First-principles data

[LDA] Sc2PdSi2 (P4/mbm, tetragonal), (1 0 0) surface, 9.5 Å film: theoretical band gap = 0.0 eV
[HSE06] Ti2C, (100) film, about 10 Å thick, with Ta for the outermost Ti: theoretical band gap = 0.0 eV
[HSEsol+SOC] Ni2AlSi3 (C2221): theoretical band gap = 0.0 eV
[LDA] NaHgPS4 (I-4, tetragonal), (1 0 0) surface, 12.7 Å film (remark: doubtful: the cells may differ in a second way, such as a distortion that only some of them made, so their differences needn't come from the stated change): theoretical band gap = 2.2 eV
[B3LYP] CdSn5TeS5 (Cm, monoclinic): theoretical band gap = 1.6 eV
[PBEsol] Ca3SiO4Br2 (P-1, triclinic), (0 1 0) surface, 14.6 Å film: theoretical band gap = 4.1 eV
[HSE06] RhCo (P-3m1): theoretical band gap = 0.0 eV
[r²SCAN] Cs2Rh2NiS4 (Fmmm), (110) surface, 5.1 Å film: theoretical band gap = 0.2 eV
[r2SCAN+D3(BJ)] Mg5HgO6 (C2/m): theoretical band gap = 2.1 eV
[optPBE-vdW] YWN3 (Ama2): theoretical band gap = 1.5 eV
[v2-sregTM] TaMoFe4, slab model of the (10-10) surface, about 8 Å thick: theoretical band gap = 0.0 eV
[PBEsol+SOC] HfPtAl (P-62m, hexagonal): theoretical band gap = 0.0 eV